{"compound": "Ti2ZnAl(110)", "space_group": "P4/mmm", "system": "d_slab = 7.9 Å", "method": "GGA-PBEsol", "N(E) within ~0.2 eV of EF [states/eV per atom]": 1.171}
{"compound": "La3Si2C2", "space_group": "I4/mmm", "system": "(100) surface, 7.6 Å film", "method": "HSE06 hybrid DFT", "N(E) within ~0.2 eV of EF [states/eV per atom]": 0.594}
{"compound": "SrSn4", "space_group": "Cmcm", "system": "(110) surface, 13.7 Å film", "method": "HSE06 hybrid DFT", "remark": "doubtful: it includes the strain energy of another functional's geometry", "surface energy σ [J/m2]": 0.47}
{"compound": "V3Pd5", "space_group": "Cmmm", "system": "neutral vacant vanadium site (next to 8 Pd and 4 V), 32-atom host supercell, V-rich regime", "method": "r2SCAN meta-GGA", "remark": "doubtful: the cells may be in different spin or electronic states, so their differences needn't come from the stated change", "energy of formation [eV]": 0.45}
{"compound": "Hf6FeIn2", "space_group": "P-62m", "system": "substitutional lead on the indium site, 1 of 6 replaced", "method": "GGA-PBEsol", "N(E) within ~0.4 eV of EF [states/eV per atom]": 0.991}
{"compound": "HfZr12Al3", "space_group": "P4/mmm", "system": "neutral Zr vacancy (site 5 of 5), 32-atom cell", "method": "r2SCAN meta-GGA", "average outward relaxation of the first-neighbor shell around the defect [angstrom]": -0.012, "maximum atomic displacement in the host lattice [angstrom]": 0.056}
{"compound": "Mg2InSbO6", "space_group": "R3", "method": "GGA-PBEsol", "static relative permittivity": 11.3}
{"compound": "Fe3PtNi2", "space_group": "P4/mmm", "method": "SevenNet-0 (machine-learned potential)", "bulk modulus K [GPa]": 191}
{"compound": "Sc4Ga2O(100)", "space_group": "I4/mmm", "system": "d_slab = 10.4 Å", "method": "DFT-LDA", "N(E) within ~0.2 eV of EF [states/eV per atom]": 0.786}
{"compound": "MgCd2Zn3Te6", "space_group": "Pmm2", "system": "neutral antisite cadmium on the tellurium sublattice (site 3 of 6), 24-atom supercell, elemental reference states", "method": "GGA-PBEsol", "energy of formation [eV]": 3.12}
{"compound": "cubic TiS2", "space_group": "Fd-3m", "system": "Ba substituting for Ti, 1 in 16", "method": "r2SCAN meta-GGA", "average distance from the impurity site to the 6 nearest atoms [angstrom]": 3.033, "relative variation of the volume per atom [%]": 5.794}
{"compound": "Sn3Ge3STe5", "space_group": "P1", "system": "neutral vacant germanium site (next to 2 S and 4 Te), 24-atom supercell, elemental reference states", "method": "AM05", "remark": "doubtful: it includes the strain energy of another functional's geometry", "energy of formation [eV]": 0.15}